DFT results

| Crystal | Case | Functional | Remark | Result |
|---|---|---|---|---|
| low-density amorphous structure of InGaZnO4 at 5.24 grams per cubic centimetre | Zn atom (bonded to 4 O; 3.65 Å from the defect) at an O vacancy (charge +2; the missing O was bonded to 1 In, 1 Ga and 2 Zn; nearest metals In at 2.3 Å, Zn at 2.4 Å, Zn at 2.5 Å, Ga at 2.8 Å and Zn at 3.4 Å) | HSE06 on r2SCAN geometries | such values missed their lab check; a learned potential made the glass | quadrupole coupling C_Q of ⁶⁷Zn -26.2 MHz |
| (2×1) Si0.5Ge0.5(100) with one hydrogen atom chemisorbed on each atom of the surface dimers | etch step (*Ge)2(*GeH)SiF + HF(g) → (*Ge)(*GeH)SiF2 + *GeH (HF breaking the Si-Ge back bond), reacting Si: initial d(Si-F) = 1.61 Å, d(Si-Ge) = 2.38, 2.39, 2.45 Å, 2.39 Å bond broken, 1.22 nm² supercell | HSE06-D3(BJ)//r2SCAN+rVV10 | its k-points omit Γ, so the gap may be too wide; one random arrangement of the alloy | theoretical gap of the thin slab with its surface states (before the step) 2.03 eV; highest occupied level of the slab (before the step, relative to vacuum) -5.44 eV; lowest unoccupied level of the slab (before the step, relative to vacuum) -3.41 eV; theoretical gap of the thin slab with its surface states (at the transition state) 1.97 eV; theoretical gap of the thin slab with its surface states (with the products adsorbed) 2.15 eV |